{"formula": "In2Al2PAs3", "sg": "P3m1", "case": "+2.4% biaxial strain in the (10-10) plane", "xc": "DD-RSH-CAM", "calculated lowest direct bandgap [eV]": 1.152}
{"formula": "Cd2AlNO2", "sg": "Cmc21", "xc": "PBE0", "calculated lowest direct bandgap [eV]": 2.677}